DFT results

compound, symmetry, case, functional, remark, result
aluminum (Al), Fm-3m, "cleavage through a sheet of Ag on Al sites in the (111) plane, 3.63 Ag per nm² or 1 per 4 primitive cells of the plane, neutral cell, cut between atomic planes 2.30 Å apart", r2SCAN+rVV10 on r2SCAN geometries, not checked against measurements, "change in work of separation per Ag solute atom vs. the undoped crystal, without surface relaxation -0.28 eV; critical stress σ_c for rigid cleavage, estimated at the r²SCAN peak-stress opening 12.8 GPa; relative change in peak traction compared with the pure crystal, estimated at the r2SCAN peak opening -8.8 %"
cobalt (Co), P63/mmc, "cleavage through a sheet of Ag on Co sites in the (0001) plane, 4.78 Ag per nm² or 1 per 4 primitive cells of the plane, neutral cell, cut between atomic planes 1.98 Å apart", r2SCAN on rescaled PBEsol geometries, not checked against measurements, "change in work of separation per Ag solute atom vs. the undoped crystal, without surface relaxation -0.81 eV; maximum traction under rigid separation (estimated at the PBEsol peak-traction opening) 29.8 GPa; relative change in maximum cleavage stress compared with the pristine crystal, estimated at the PBEsol peak-stress separation -14.2 %"